According to DD-RSH-CAM, Na on Zn's site in Zn2SnO4 (space group P4122) (on the 4a site with 6 O neighbours at a mean 2.12 Å) has a nearest-neighbour distance dNN of Na (neighbour: O), charge +1 of 2.22 Å, a Na dopant offset from the lattice site at q = +1 of 0.11 Å, a nearest-neighbour distance dNN of Na (neighbour: O), charge 0 of 2.20 Å, a Na dopant offset from the lattice site at q = 0 of 0.10 Å, a nearest-neighbour distance dNN of Na (neighbour: O), charge -1 of 2.22 Å and a Na dopant offset from the lattice site at q = -1 of 0.03 Å.